Simulation summary

Task: estimate the r2SCAN, with independent particles result for Bi3Te4 in R-3m, No. 166.
Answer: extinction coefficient κ of the film at a wavelength of 193 nm 0.94 and n (film, λ = 193 nm) 1.47

Task: estimate the r2SCAN, with independent particles result for PrGaSi in Cmcm.
Answer: extinction coefficient κ of the film at a wavelength of 193 nm 2.09, n (film, λ = 193 nm) 1.16 and thickness giving an optical density (OD) of 3 at a wavelength of 193 nm 53 nm

Q: What does r2SCAN, with independent particles give for Ho2PbC in P63/mmc, No. 194?
A: The extinction coefficient κ of the film at a wavelength of 193 nm is 1.46 and the n (film, λ = 193 nm) is 1.35.

Task: estimate the r2SCAN, with independent particles result for Cu5ZnGa4 in P4/mmm.
Answer: extinction coefficient κ of the film at a wavelength of 193 nm 2.25 and n (film, λ = 193 nm) 0.98